DFT-PBEsol run on CoWF6 [R-3] finished: near-Fermi-level density of states (DOS, window half-width ≈ 0.2 eV) = 0.735 states/eV per atom, spin polarization P close to the Fermi level = -100 %, G_Hill = 18.78 GPa, isotropic Young's modulus in the Voigt–Reuss–Hill (VRH) scheme = 41.44 GPa, C11 = 36.77 GPa, C12 = -8.52 GPa
DFT-PBEsol run on NaAg5Po2F2 [I4/mmm] finished: cell volume per atom = 20 Å3/atom
DFT-PBEsol run on Ca3ZnAl3In2 [P-62m] finished: lowest Γ-point phonon frequency excluding acoustic modes (imaginary reported as negative) = 88.51 1/cm, phonon contribution to the basal-plane electrical resistivity at 300 K = 36.07 μΩ cm, c-axis ρe-ph at 300 K = 19.28 μΩ cm, electron-phonon coupling parameter = 0.334, electron MFP at 300 K = 8.090 nm
DFT-HSE06 run on Ba4Ge3O10 [I4/mmm], +1.5% [110] uniaxial strain, lateral dimensions fixed finished: calculated Eg^dir = 2.120 eV, E_strain = 2.589 meV per atom, σ (uniaxial, tension positive) = 4.159 GPa
r2SCAN-L run on Ba2AgCuS4 [C2/m], using the Sr2AgCuS4 cell parameters (remark: doubtful: the gap is so narrow that the bands may be crossed or inverted) finished: calculated band gap = 0.1 eV
DFT-r2SCAN run on HfTa2N [P4/nmm] finished: cell volume per atom = 15 Å3/atom
DFT-HSE06 run on B2NP [P-4m2], +2% uniaxial strain along [001], other dimensions held finished: calculated band gap = 1.5 eV
DFT-r2SCAN run on Sc4OSe3 [Cmmm] finished: formation energy per atom = -2.0 eV atom⁻¹
SevenNet-l3i5 (machine-learned potential) run on Mg2HgZn3Se6 [P3m1] finished: lowest Γ-point phonon frequency excluding acoustic modes (imaginary reported as negative) = 21.85 1/cm
HISS run on Sb2Se3 [P21/m] finished: calculated band gap = 0.7 eV; vs observed: Sb2Se3 (phase not stated): band gap = 1.2 eV (direct, approximate)
DFT-PBEsol run on TiRuNiZn [Pmmm] (remark: without LO-TO splitting) finished: highest-frequency Γ mode without LO–TO splitting = 275 1/cm
PET-OMat-S (machine-learned potential) run on BeLi2SnS4 [I-4] finished: C44 = 30.51 GPa, Poisson's ratio (Hill) = 0.289, longitudinal sound velocity vl (polycrystalline) = 5.042 km s⁻¹, transverse elastic wave velocity in the polycrystal = 2.745 km s⁻¹, elastic Debye temperature θD = 335.7 K